Computed values

With PBEsol+DMFT, we obtain for substitutional Lu on the La site in BaLa2MnS5 [I4/mcm] (substitution level 1/8) (remark: not the ground state) a maximum long-time d-shell magnetic moment in the paramagnetic phase of 4.570 Bohr magnetons and a maximum equal-time d-shell moment of 4.618 Bohr magnetons.

Calculations on Eu substituting for La in rhombohedral LaGaO3 [R-3c] (1 in 8) with MGGAC yield a M_tot per cell of 6 Bohr magnetons and a largest on-site spin moment of 5.907 Bohr magnetons.

Calculations on a neutral missing Ba atom in ordered Ba0.5Ca0.5GaSi [P6_3/mmc] (36 atoms per supercell) with r2SCAN meta-GGA yield an average DOS within approximately ±0.4 eV of the Fermi level of 0.325 states/eV per atom.

With DFT (PBEsol), we obtain for a (001) slab of La3Co [Pnma] (thickness t = 13.0 Å) a surface energy σ of 1.0 J m-2.

Calculations on B3 MgS with DFT (PBEsol) yield a computed band gap of 3.3 eV.

Calculations on CaTi2Ir2 [I4/mmm] with HSEsol+SOC yield a computed band gap of 0.0 eV.

Calculations on ordered In0.6Ga0.4P0.2As0.8 [Cm] with DFT (PBEsol) yield a heat of formation of -0.2 eV atom⁻¹.

Calculations on Hf2RuRh [P4/mmm] with MACE-MPA-0 (machine-learned potential) (remark: without LO-TO splitting) yield a maximum zone-center phonon frequency (no LO-TO splitting) of 166 1/cm.